{"compound": "HfZrCoNi", "space_group": "Amm2", "system": "(110) surface, 5.0 Å thick", "method": "vdW-DF2", "vacuum work function [eV]": 3.65}